Simulation summary

| Formula | Space group | Case | Theory | Surface energy [J/m2] |
|---|---|---|---|---|
| LaCuSb2 | P4/nmm | (111) surface | r2SCAN+rVV10 | 0.99 |
| LaPdIn(11-21) surface | P-62m | - | r2SCAN | 0.96 |
| CaCuSb | P63/mmc | (11-24) surface | r2SCAN | 0.79 |
| LaRuOsSi2(001) surface | I-4m2 | - | r2SCAN | 1.38 |